Computed values

Within r2SCAN, Ag₆Pd in R3̄, No. 148 is found to have an average DOS within approximately ±0.2 eV of the Fermi level of 0.269 states/eV per atom, an isotropic shear modulus μ (Hill approximation) of 32.10 GPa, a Hill-averaged Young's modulus of 87.97 GPa, a c11 of 169.2 GPa, a c12 of 91.55 GPa and a c13 of 79.63 GPa.

Within LDA, Au₄Ag₄Ge in I4/mmm, No. 139 is found to have an average DOS within approximately ±0.2 eV of the Fermi level of 0.303 states/eV per atom.

Ti₂MoSi₂ in P4/mbm, No. 127 (on the lattice of V2MoSi2) was studied in PBEsol, where its average DOS within approximately ±0.2 eV of the Fermi level equals 0.461 states/eV per atom.

Within PBEsol, B2 PdAl in Pm-3m (+1% uniaxial strain along [111]) is found to have an average DOS within approximately ±0.2 eV of the Fermi level of 0.318 states/eV per atom, a mean magnitude of the group velocity on the Fermi surface of 10.38 10⁵ m/s, a strain energy per atom of 0.879 meV per atom and a σ_uniaxial (tensile > 0) of 2.216 GPa.

Cu6InSn in P-6m2 was studied in LDA, where its average DOS within approximately ±0.2 eV of the Fermi level equals 0.291 states/eV per atom.

CoRuNi4Zn2C2 in I4/mmm was studied in r2SCAN, where its average DOS within approximately ±0.2 eV of the Fermi level equals 0.509 states/eV per atom, its isotropic shear modulus μ (Hill approximation) equals 96.90 GPa, its Hill-averaged Young's modulus equals 254.5 GPa, its c11 equals 319.1 GPa, its c12 equals 205.7 GPa and its c13 equals 129.5 GPa.

Within r2SCAN, V₃FeAl₂C₂ in P3m1, No. 156 (+2% biaxial strain in the (0001) plane, other dimensions held) is found to have an average DOS within approximately ±0.2 eV of the Fermi level of 0.457 states/eV per atom, a spin polarisation near the Fermi level of -25.02 %, a largest local spin magnetic moment μ_spin of 2.042 μB, a strain energy per atom of 11.28 meV per atom and an average of the two in-plane principal stresses (tension taken as positive) of 7.614 GPa.

Within r2SCAN, LaAgS in P4/nmm, No. 129 is found to have an average DOS within approximately ±0.2 eV of the Fermi level of 0.153 states/eV per atom.

TiMnCo₆ in P4/mmm, No. 123 (+1.5% biaxial strain in the (001) plane) was studied in LDA, where its average DOS within approximately ±0.2 eV of the Fermi level equals 1.232 states/eV per atom, its largest local spin magnetic moment μ_spin equals 1.397 μB and its spin polarisation near the Fermi level equals 23.55 %.

BaSnBi₂ in Cmcm, No. 63 was studied in r2SCAN (remark: doubtful), where its average DOS within approximately ±0.2 eV of the Fermi level equals 0.399 states/eV per atom.

Pt₂In in P6₃/mmc, No. 194 (+2% biaxial strain in the (0001) plane, other dimensions held) was studied in TPSS, where its average DOS within approximately ±0.2 eV of the Fermi level equals 0.352 states/eV per atom.

Within SCAN+rVV10, WAsBi in I4/mmm, No. 139 (on the lattice of WSbBi) is found to have an average DOS within approximately ±0.2 eV of the Fermi level of 0.675 states/eV per atom.

Within revTPSS, WCr₄Al in F4̄3m, No. 216 is found to have an average DOS within approximately ±0.2 eV of the Fermi level of 0.564 states/eV per atom.

Pd₇Sn₃ in C2/m, No. 12 (+2% biaxial strain in the (001) plane) was studied in r²SCAN+SOC, where its average DOS within approximately ±0.2 eV of the Fermi level equals 0.409 states/eV per atom.

TlInSe in C2/m was studied in SCAN, where its average DOS within approximately ±0.2 eV of the Fermi level equals 0.148 states/eV per atom.

Within HSE06, Ru₂Pt₇ in P3̄1m, No. 162 is found to have an average DOS within approximately ±0.2 eV of the Fermi level of 1.063 states/eV per atom.

Within r2SCAN, PbSn₂ZnSe₄ in P4mm, No. 99 is found to have an average DOS within approximately ±0.2 eV of the Fermi level of 0.062 states/eV per atom.

Within SCAN, Mg₇Sn in Fm3̄m, No. 225 (+3% biaxial strain in the (001) plane, other dimensions held) is found to have an average DOS within approximately ±0.2 eV of the Fermi level of 0.387 states/eV per atom.

Cr4Mg in I4/m (on the lattice of Cr4Al) was studied in PBEsol, where its average DOS within approximately ±0.2 eV of the Fermi level equals 0.818 states/eV per atom, its isotropic shear modulus μ (Hill approximation) equals 73.58 GPa, its Hill-averaged Young's modulus equals 199.8 GPa, its c11 equals 317.8 GPa, its c12 equals 203.6 GPa and its c13 equals 166.2 GPa.

RuVMo2N2 in Amm2 was studied in SCAN+rVV10, where its average DOS within approximately ±0.2 eV of the Fermi level equals 0.839 states/eV per atom.

Within rMS-RPBEl, ordered Rb₀.₅Li₀.₅O₃ in C2/m, No. 12 is found to have an average DOS within approximately ±0.2 eV of the Fermi level of 1.425 states/eV per atom.

Within HISS, Hg₉Li in Pmmm, No. 47 (on the lattice of Ag9Li) (remark: doubtful) is found to have an average DOS within approximately ±0.2 eV of the Fermi level of 0.258 states/eV per atom.

Within v2-sregTM, TiAg3 in Fm-3m is found to have an average DOS within approximately ±0.2 eV of the Fermi level of 0.951 states/eV per atom and a mean magnitude of the group velocity on the Fermi surface of 2.993 10⁵ m/s.

Within AM05, Ca2HfMoO6 in Fm-3m is found to have an average DOS within approximately ±0.2 eV of the Fermi level of 0.416 states/eV per atom.